formula; space group; case; functional; result
NbCu₂O₃; Pca2₁, orthorhombic; -; r²SCAN; "density 6.39 g/cm³; energy above competing phases 36 meV/atom; cohesive energy 5.57 eV/atom; states at Fermi level 0.15 per eV per atom"
ZrAu₂NiO₄; P4/mmm, tetragonal; -; r²SCAN+U; "density 10.09 g/cm³; energy above competing phases 342 meV/atom; states at Fermi level 0.06 per eV per atom"
TiW2O7; P-1; -; r²SCAN+U+rVV10; "density 7.84 g/cm³; energy above competing phases 25 meV/atom"
AlHf3N5; C2/m; -; r²SCAN; "density 9.77 g/cm³; energy above competing phases 39 meV/atom; cohesive energy 6.96 eV/atom"
In2MoO6; P63/mcm; -; r²SCAN; "density 6.54 g/cm³; energy above competing phases 286 meV/atom; cohesive energy 4.74 eV/atom"
InAuZr; F4̄3m, cubic; -; r²SCAN; "density 9.90 g/cm³; energy above competing phases -75 meV/atom; cohesive energy 4.45 eV/atom"
NiFeP; P6̄2m, hexagonal; -; r²SCAN; "density 7.16 g/cm³; energy above competing phases 12 meV/atom; cohesive energy 4.66 eV/atom; states at Fermi level 0.42 per eV per atom"
In2Si; P21/m; -; r²SCAN; "density 5.76 g/cm³; cohesive energy 3.13 eV/atom; states at Fermi level 0.30 per eV per atom"
GeSb₂O₇; C2/c, monoclinic; -; r²SCAN+rVV10; "density 6.63 g/cm³; energy above competing phases 29 meV/atom; cohesive energy 4.55 eV/atom"
KV3Te3; P21/m; no spin; r²SCAN+rVV10; "density 5.43 g/cm³; cohesive energy 3.96 eV/atom; states at Fermi level 0.597 per eV per atom"
Mg₄Na; P2₁/m, monoclinic; -; r²SCAN; "density 1.60 g/cm³; energy above competing phases 17 meV/atom; cohesive energy 1.57 eV/atom; states at Fermi level 0.39 per eV per atom"
TiNi₂SiO₆; P1̄, triclinic; -; r²SCAN+U; "density 4.80 g/cm³; energy above competing phases 53 meV/atom"